{"formula": "C on Si's site with added H near the interface of SiO2 on the polar faces of 4H-SiC", "case": "1.4 Å into the 4H-SiC from interface 2, the C face, (000-1), of 4H-SiC against SiO2", "xc": "HSE06", "remark": "one site in one model; shallow levels aren't counted; includes a wider rearrangement of the stack; its depth differs with its charge", "stable charge state at the VBM of 4H-SiC [e]": 3, "stable charge state for EF at the 4H-SiC conduction band minimum [e]": -1}